Relaxed structures from a DFT study of interstitial H near the interface of SiO2 on Si(001) (model 2)

They can include metastable forms and reference structures, such as a clean host or a free molecule. Learned potentials proposed many of the starting structures, and made any amorphous part.

A periodic cell (H13O168Si334, charge -1), relaxed in HSE06:
515
Lattice="12.1738 12.1738 0 -12.1738 12.1738 0 0.0833 -0.0539 29.9199" pbc="T T T"
H -0.086 8.156 0.068
H -0.081 20.328 0.07
Si -3.128 6.939 0.235
Si -3.126 19.112 0.234
Si -5.141 10.741 0.557
Si 7.032 10.744 0.557
Si 4.105 5.244 0.689
O -4.343 7.918 0.693
O 7.834 7.917 0.694
Si 4.11 17.421 0.691
Si -11.246 12.572 0.838
Si 0.934 12.572 0.847
O -3.572 17.733 0.947
O -3.578 5.564 0.955
Si -2.12 3.006 1.113
O 3.883 6.792 1.09
Si -1.033 7.744 1.117
Si -2.11 15.174 1.111
O 3.892 18.969 1.092
Si -1.03 19.917 1.117
Si 0.013 4.095 1.244
O -10.133 11.42 1.169
O 2.045 11.422 1.18
H -8.643 13.386 1.151
H 3.525 13.396 1.166
Si -7.26 13.922 1.244
Si 0.019 16.265 1.243
Si -1.258 11.628 1.292
Si 10.909 11.632 1.286
Si 4.913 13.92 1.251
O 2.985 9.094 1.899
O 2.984 21.267 1.906
Si -4.862 8.839 1.964
Si 7.308 8.841 1.962
Si -6.019 12.219 2.231
Si 6.148 12.213 2.236
Si -3.433 16.75 2.249
Si 1.128 2.326 2.305
Si -3.439 4.586 2.26
Si 1.132 14.504 2.314
Si 3.542 7.65 2.437
Si -7.433 15.923 2.383
Si 4.742 15.924 2.387
Si 3.543 19.823 2.438
Si -0.127 6.067 2.486
Si -1.173 9.641 2.497
Si -9.66 10.557 2.473
Si 2.516 10.552 2.482
Si -2.247 13.315 2.502
Si 9.923 13.319 2.5
Si -0.128 18.236 2.486
Si -1.184 21.819 2.489
Si -6.586 8.004 3.529
Si 5.587 8.016 3.522
Si -5.425 16.432 3.538
Si -3.143 9.185 3.636
Si 9.027 9.186 3.637
Si -7.818 11.492 3.626
Si 4.36 11.471 3.642
Si 7.932 12.83 3.649
Si 6.739 16.439 3.554
Si 2.952 2.989 3.679
Si 1.788 6.682 3.718
Si -4.24 12.832 3.653
Si 2.96 15.167 3.694
Si 1.793 18.845 3.717
Si -1.901 5.455 3.842
Si -1.904 17.626 3.841
Si 0.635 22.39 3.843
Si -0.526 1.812 3.888
Si 0.649 10.195 3.862
Si -0.522 13.978 3.892
Si -6.043 6.122 4.908
Si 6.141 6.123 4.866
Si 2.389 4.828 5.03
Si -7.233 9.715 5.032
Si -3.68 10.991 5.03
Si 8.489 10.993 5.029
Si -8.488 13.335 4.983
Si 3.678 13.322 4.986
Si -4.871 14.644 5.003
Si 7.308 14.645 5.004
Si -2.536 7.351 5.057
Si 4.91 9.691 5.061
Si 0.056 12.093 5.14
Si 2.389 17.003 5.058
Si -2.543 19.521 5.058
Si 0.048 24.277 5.137
Si -1.196 3.654 5.174
Si 1.26 8.421 5.217
Si -1.202 15.822 5.17
Si 1.221 20.598 5.18
Si 4.31 5.451 6.234
Si 4.289 17.648 6.312
Si -4.318 6.697 6.414
Si -0.669 7.886 6.432
Si -9.07 9.092 6.411
Si -5.467 10.356 6.416
Si 6.698 10.358 6.405
Si -1.835 11.534 6.411
Si 10.336 11.536 6.409
Si -10.277 12.737 6.418
Si 1.902 12.711 6.433
Si -6.691 14.011 6.369
Si 5.485 13.996 6.358
Si -3.066 15.205 6.431
Si 9.113 15.202 6.433
Si -4.331 18.875 6.408
Si -0.676 20.057 6.439
Si 0.627 4.275 6.494
Si 3.155 8.961 6.511
Si 0.618 16.437 6.495
Si -6.077 12.186 7.736
Si 6.092 12.179 7.743
Si 4.875 15.827 7.717
Si -7.304 15.865 7.715
Si 3.68 19.442 7.747
Si 1.253 2.395 7.772
Si -3.683 4.863 7.77
Si -0.055 6.09 7.821
Si -4.894 8.525 7.772
Si 7.289 8.543 7.768
Si -1.233 9.723 7.784
Si -9.686 10.922 7.775
Si 2.498 10.871 7.758
Si -2.436 13.364 7.762
Si 9.738 13.363 7.766
Si 1.252 14.558 7.769
Si -3.677 17.045 7.765
Si -0.032 18.259 7.82
Si -1.228 21.902 7.785
Si 3.761 7.014 7.922
H 4.174 5.657 8.857
Si -0.589 1.778 9.114
Si 3.067 3.046 9.108
Si 1.77 6.729 9.146
Si -6.71 7.914 9.132
Si -3.064 9.116 9.124
Si 9.117 9.119 9.122
Si 0.625 10.34 9.107
Si -7.877 11.575 9.118
Si 4.28 11.574 9.114
Si -4.254 12.757 9.109
Si 7.919 12.753 9.109
Si -0.592 13.953 9.114
Si 3.061 15.21 9.114
Si -5.495 16.434 9.118
Si 6.678 16.416 9.124
Si 1.832 18.889 9.118
Si 0.628 22.509 9.112
Si -1.868 5.45 9.155
Si 5.502 7.957 9.156
Si -1.859 17.637 9.151
Si 2.441 4.887 10.432
Si -4.887 14.571 10.45
Si 2.44 17.048 10.449
Si -1.227 3.596 10.463
Si -6.077 6.096 10.471
Si 6.097 6.11 10.463
Si -2.449 7.313 10.487
Si 1.199 8.552 10.512
Si -7.303 9.758 10.483
Si 4.876 9.78 10.493
Si -3.647 10.945 10.483
Si 8.526 10.943 10.486
Si 0.019 12.135 10.5
Si -8.511 13.382 10.479
Si 3.664 13.377 10.485
Si 7.286 14.558 10.461
Si -1.233 15.774 10.454
Si -2.45 19.49 10.489
Si 1.228 20.71 10.501
Si 0.022 24.308 10.504
Si 0.61 4.247 11.775
Si 4.271 5.489 11.791
Si -4.266 6.728 11.845
Si -5.479 10.371 11.831
Si 6.698 10.376 11.843
Si -3.06 15.134 11.8
Si 9.117 15.129 11.802
Si 0.598 16.423 11.775
Si 4.272 17.654 11.807
Si -4.266 18.898 11.846
Si -0.628 20.113 11.843
Si -0.64 7.942 11.858
Si -9.128 9.189 11.857
Si 3.042 9.187 11.851
Si -1.81 11.5 11.861
Si 10.365 11.501 11.861
Si -10.314 12.741 11.865
Si 1.856 12.738 11.864
Si -6.691 13.97 11.851
Si 5.483 13.96 11.859
Si 1.242 2.441 13.125
Si -3.672 4.819 13.076
Si -0.054 6.063 13.114
Si 3.688 7.335 13.122
Si 1.246 14.614 13.122
Si -3.667 16.997 13.079
Si -0.052 18.243 13.115
Si 3.688 19.51 13.126
Si -4.825 8.603 13.204
Si 7.355 8.601 13.204
Si -6.143 12.131 13.247
Si -2.465 13.308 13.193
Si 9.711 13.306 13.198
Si -7.273 15.841 13.151
Si 4.905 15.829 13.16
Si -1.2 9.723 13.319
Si -9.744 10.946 13.335
Si 2.43 10.941 13.334
Si 6.036 12.129 13.261
Si -1.191 21.895 13.311
Si -0.577 1.789 14.434
Si -1.903 5.421 14.447
Si 1.799 6.741 14.354
Si -0.578 13.967 14.43
Si -1.899 17.591 14.449
Si 1.8 18.913 14.358
Si 3.082 3.038 14.471
Si -6.657 7.961 14.493
Si 5.517 7.962 14.489
Si 3.081 15.211 14.476
Si -5.431 16.436 14.505
Si 6.744 16.435 14.512
Si -4.304 12.69 14.58
Si 7.874 12.692 14.588
Si -3.046 9.168 14.69
Si 9.134 9.166 14.686
Si -7.908 11.501 14.734
Si 4.264 11.498 14.737
Si 0.601 10.346 14.753
Si 0.602 22.52 14.753
Si 2.543 4.983 15.657
Si 2.544 17.156 15.661
Si -1.204 3.594 15.758
Si -5.816 6.203 15.786
Si -2.775 7.11 15.841
Si -4.776 14.613 15.832
Si 7.402 14.613 15.839
Si -1.201 15.767 15.761
Si -5.815 18.377 15.782
Si -2.772 19.284 15.84
Si -8.511 13.462 15.935
Si 3.663 13.459 15.939
Si -0.023 0.145 16
Si 1.158 8.344 15.953
Si -0.022 12.321 15.995
Si 1.157 20.518 15.954
Si -7.317 9.567 16.098
Si 4.859 9.565 16.097
Si -3.691 10.985 16.139
Si 8.489 10.983 16.141
O -4.307 6.655 16.409
O -4.303 18.829 16.405
Si 0.612 4.485 16.916
Si 0.613 16.658 16.92
Si 4.228 6.034 16.985
Si 4.227 18.208 16.99
Si -0.692 7.283 17.098
Si -0.692 19.456 17.1
Si -2.07 12.447 17.22
Si 10.104 12.447 17.225
Si -6.616 14.161 17.172
Si 5.56 14.161 17.174
Si -2.825 14.77 17.163
Si 9.351 14.772 17.168
Si 3.21 8.213 17.263
Si -10.382 13.102 17.322
Si 1.79 13.102 17.323
Si 3.209 20.388 17.265
Si -5.432 9.966 17.527
Si 6.744 9.965 17.526
O -0.059 5.849 17.56
O -0.057 18.022 17.562
O -6.861 15.513 18.04
O 5.315 15.515 18.041
H -10.012 11.983 18.224
H 2.159 11.981 18.222
O -6.177 13.026 18.239
O 5.998 13.026 18.24
Si 1.463 3.018 18.484
O -0.847 8.061 18.507
Si 1.466 15.191 18.488
O -0.846 20.235 18.508
O -3.046 3.358 18.632
O -3.049 15.529 18.628
Si 4.273 4.412 18.659
Si 4.275 16.585 18.662
O 2.997 8.493 18.876
O 2.996 20.667 18.877
O 2.896 3.621 18.999
Si -6.159 11.614 19.005
Si 6.016 11.613 19.005
O 2.899 15.792 19
O -2.235 10.162 19.149
O 9.94 10.161 19.151
Si -4.892 8.41 19.34
Si 7.282 8.409 19.339
O -3.341 7.865 19.419
Si -1.674 11.659 19.378
Si 10.5 11.659 19.382
O -3.34 20.038 19.418
O -5.914 7.14 19.494
O 6.261 7.139 19.494
Si -1.922 8.64 19.534
Si -1.922 20.813 19.535
O -7.639 11.37 19.625
O 4.536 11.37 19.625
O 0.496 2.957 19.784
O -0.109 11.702 19.845
O 0.499 15.133 19.787
O -0.108 23.876 19.847
O 4.883 4.944 20.058
O 4.885 17.118 20.061
O -5.109 11.706 20.239
O 7.065 11.706 20.241
Si -3.262 15.378 20.228
Si 8.913 15.379 20.232
Si 2.941 8.311 20.483
O -4.269 14.154 20.51
O 7.906 14.154 20.512
Si 2.941 20.485 20.484
Si 5.388 6.362 20.634
H -5.112 9.229 20.553
H 7.064 9.228 20.552
O -2.526 12.236 20.63
O 9.648 12.235 20.634
Si 5.388 18.537 20.635
O -9.842 12.191 20.801
O 2.331 12.191 20.799
O -1.843 2.886 20.93
O 1.448 7.891 20.938
O -1.844 15.06 20.925
O 1.448 20.065 20.939
O -3.914 4.493 20.973
O 4.078 7.259 20.985
O -1.19 8.649 20.963
Si -8.519 11.259 20.968
Si 3.654 11.259 20.966
Si -4.049 12.636 21.011
Si 8.125 12.636 21.014
O -3.914 16.666 20.97
O 4.077 19.432 20.986
O -1.19 20.821 20.964
Si -0.262 2.767 21.184
O -8.935 9.724 21.189
O 3.238 9.724 21.187
Si -11.419 12.113 21.165
Si 0.754 12.112 21.164
Si -0.264 14.94 21.184
Si 0.03 7.905 21.718
Si 0.03 20.078 21.719
O 0.188 1.327 21.756
O -0.458 6.373 21.823
O 0.187 13.5 21.754
O -0.456 18.546 21.824
O -5.855 5.986 21.915
O -5.856 18.157 21.914
O -7.631 11.694 22.235
O 4.541 11.695 22.235
O 0.12 3.856 22.294
O 0.631 10.992 22.292
O 0.117 16.028 22.296
Si -4.824 16.956 22.293
Si 7.35 16.957 22.295
O 0.631 23.166 22.293
H -4.228 12.498 22.458
H 7.945 12.498 22.46
O -5.579 15.587 22.742
O 6.592 15.589 22.743
Si -0.168 5.284 22.963
Si -0.169 17.456 22.964
O 0.126 8.638 23.167
O 0.125 20.812 23.168
O -3.923 5.215 23.575
Si 0.051 10.21 23.559
O -3.921 17.388 23.573
Si 0.05 22.384 23.559
O 1.143 5.777 23.74
O -7.186 13.731 23.732
O 4.986 13.733 23.732
O 1.144 17.948 23.741
O -1.46 10.736 23.807
O 10.713 10.737 23.807
Si -7.565 12.171 23.769
Si 4.607 12.171 23.769
O -1.365 5.294 24.028
O -1.365 17.468 24.03
Si -6.058 14.815 24.083
Si 6.114 14.815 24.083
O -9.012 11.919 24.443
O 3.161 11.921 24.445
Si -2.757 4.791 24.623
O -6.45 11.383 24.615
O 5.724 11.385 24.614
Si -2.758 16.965 24.624
O -2.629 3.18 24.754
O -3.963 10.623 24.791
O 8.21 10.624 24.791
O -4.843 14.042 24.837
O 7.331 14.042 24.835
O -2.629 15.354 24.754
O 0.979 10.498 24.858
O 0.978 22.67 24.858
O 3.227 5.227 25.034
O 5.603 6.348 24.965
O -5.849 8.869 24.97
O 6.323 8.871 24.971
Si -2.447 11.091 25.037
Si 9.726 11.092 25.037
O 3.227 17.4 25.036
O 5.602 18.521 24.964
O -6.71 15.912 25.058
O 5.464 15.912 25.061
Si 1.644 5.402 25.213
O -2.52 12.708 25.222
O 9.653 12.709 25.224
Si 1.644 17.575 25.214
Si -5.445 10.381 25.36
Si 6.727 10.383 25.36
Si 4.737 5.091 25.501
Si -9.786 10.984 25.498
Si 2.387 10.984 25.5
Si -3.342 14.088 25.453
Si 8.831 14.088 25.453
Si 4.737 17.265 25.502
O 0.973 3.978 25.638
O 0.974 16.151 25.642
Si -6.138 7.592 25.896
Si 6.036 7.593 25.896
O -8.87 9.715 25.9
O 3.303 9.715 25.901
O -2.994 5.467 26.078
O -2.996 17.642 26.077
O 1.265 6.62 26.213
O -1.862 10.19 26.241
O 10.31 10.188 26.24
O 1.266 18.794 26.214
O -9.27 14.626 26.575
O 2.906 14.62 26.574
Si 1.374 2.912 26.796
O -4.817 7.234 26.75
O 7.357 7.236 26.75
Si 1.378 15.084 26.798
O 0.445 1.562 26.852
O -7.339 7.9 26.928
O 4.834 7.899 26.928
O -10.041 11.762 26.886
O 2.132 11.761 26.887
O 0.446 13.737 26.86
O -5.514 10.54 26.986
O 6.657 10.544 26.987
O -3.398 14.379 27.037
O 8.771 14.383 27.036
O 4.737 5.139 27.115
O 4.737 17.314 27.116
H -8.558 14.806 27.195
H 3.621 14.804 27.188
Si -3.912 6.016 27.294
Si -8.451 8.996 27.296
Si 3.722 8.995 27.297
Si -3.912 18.192 27.294
O -0.16 8.506 27.51
O -0.16 20.68 27.512
Si 1.082 7.431 27.604
Si -1.049 9.877 27.59
Si 1.083 19.605 27.604
Si -1.05 22.051 27.589
Si -11.278 12.404 27.691
Si 0.898 12.404 27.697
O -4.877 16.974 27.773
O 7.296 16.971 27.772
O 2.417 8.295 27.937
O -0.169 11.208 27.87
O 2.417 20.47 27.937
O -0.17 23.382 27.866
O -6.752 15.076 28.1
O 5.417 15.077 28.103
O 1.151 3.697 28.172
O 1.165 15.871 28.174
Si -6.41 16.667 28.164
Si 5.763 16.667 28.164
O -7.751 10.038 28.331
O 4.422 10.037 28.331
O -6.679 12.454 28.288
O 5.485 12.455 28.291
Si -6.341 10.858 28.373
Si 5.83 10.859 28.375
O -3.046 6.578 28.545
O -2.884 12.323 28.534
O 9.29 12.328 28.53
O -3.044 18.756 28.543
Si -3.3 13.886 28.556
Si 8.869 13.889 28.555
O 0.912 6.28 28.746
O 0.914 18.454 28.746
O -2.17 9.788 28.776
O -2.172 21.965 28.775
Si -6.319 13.834 29.061
Si 5.849 13.833 29.065
O -10.905 12.899 29.187
O 1.273 12.897 29.194
Si 1.301 4.793 29.326
O -4.726 13.98 29.3
O 7.442 13.977 29.299
Si 1.305 16.969 29.327
O -2.321 2.653 29.424
O -2.311 14.82 29.422
Si -2.776 11.088 29.614
Si 9.393 11.091 29.61
O -6.701 17.289 29.614
O 5.476 17.291 29.615
O 2.864 4.736 29.792
O 2.867 16.917 29.798
